{"formula": "slab model of the orthorhombic Pca21 ZrO₂ (011) surface (free-standing, 8 cation layers)", "case": "c-axis polarization, 38 Å² cell, 4 H₂O added to each surface, 1 H⁺ relocated from the positively poled to the negatively poled surface", "xc": "PBEsol on r2SCAN+rVV10 geometries", "remark": "not checked against measurements", "surface energy σ (mean of both faces, relative to the crystal and free H2O at 0 K) [J/m^2]": -0.53, "relative energy (references: bulk monoclinic P21/c and free H₂O, 0 K) [meV per cation]": -103.5, "bulk energy difference ΔE, parent phase minus monoclinic (P21/c) phase [meV per cation]": 52.3}
{"formula": "slab model of the orthorhombic Pca21 Hf₀.₅Zr₀.₅O₂ (011) surface (free-standing, 8 cation layers)", "case": "polarization along c, alternating Hf and Zr planes, 1 F⁻ adsorbed on the positive surface and as many O replaced by F on the negative surface per 37 Å² cell", "xc": "r2SCAN on r2SCAN+rVV10 geometries", "remark": "not checked against measurements", "surface energy σ (mean of both faces, relative to the crystal and free HF and H2O at 0 K) [J/m^2]": 0.95, "ΔE vs. bulk m-phase (P21/c) and free HF and H₂O at 0 K [meV per cation]": 331.3, "bulk energy difference ΔE, parent phase minus monoclinic (P21/c) phase [meV per cation]": 54.6, "vacuum level step across the film (positive-polarization side minus negative-polarization side) [eV]": 2.04}